Simulation summary

Crystal, System, Method, Result
SiH3SiH2 adsorbed on Si-terminated CoSi2(111) precovered with 3.6 CO per nm², 1.12 nm² cell, rev-vdW-DF2, shortest bond from adsorbate Si to surface Co 2.37 Å; shortest bond from adsorbate Si to surface Si 2.83 Å; longest Si-H bond length within the adsorbate 1.51 Å; Si-Si bond length within the adsorbate 2.38 Å
SiH4 adsorbate on the clean (0001) surface of cobalt, "coverage 1.19 per nm², reacted: split into SiH3 (on Co) and H (on Co), 1 Si-H bond opened", r2SCAN+rVV10, shortest bond from adsorbate Si to surface Co 2.25 Å; shortest bond from adsorbate H to surface Co 1.63 Å
SiClI2 adsorbed on Co/Si-terminated CoSi(100), -, rev-vdW-DF2, shortest bond from adsorbate Si to surface Co 2.18 Å; shortest bond from adsorbate I to surface Co 2.61 Å; Cl-Si bond length within the adsorbate 2.09 Å; longest Si-I bond length within the adsorbate 2.83 Å